formula & symmetry & functional & unscreened plasma energy of the conduction electrons [eV] & lowest principal unscreened plasma frequency [eV] & position of the lowest plasmon resonance [eV] & LSPR quality factor −ε′/ε″ (λ = 633 nm) & solar absorptance α$_s$ (opaque) [%] & fraction of daylight transmitted by a 10-nm-thick film [%] \\
\hline
Hf$_6$InAl intermetallic & P4/mmm & r2SCAN & 3.26 & 3.11 & 16.69 & 0.15 & 38 & 19 \\